Computed values

Cu2Pt3Rh2 (R3m) by PET-OMat-S (machine-learned potential) => C44 64.21 GPa, VRH Poisson's ratio 0.334, polycrystalline P-wave velocity 4.491 km/s, transverse wave speed c_T in a polycrystalline solid 2.245 km/s, elastic-constant Debye temperature T_D 309.3 K
CdCN2 (cadmium carbodiimide) (R-3m), (0001)-plane biaxial strain: -1.6% by GLLB-SC (remark: doubtful) => harmonic average of the effective mass of holes over crystal directions 0.866 m0